Calculated properties

DFT (PBEsol) gives S at the O position (S_O) in baddeleyite-type HfO2 (threefold O site, neutral, S relaxed off the site) an interatomic distance between S and the closest of the oxygen atoms neighboring it or its unrelaxed position of 2.68 Å, a k_stretch(S–O) for the O closest to S among those adjacent to it or to its initial site of 4.0 eV/Å², a sulfur–oxygen separation (2nd closest O atom neighbouring S or its initial position) of 2.84 Å and a longitudinal force constant between S and the 2nd nearest of the O atoms neighboring it or its starting site of 2.8 eV/Å².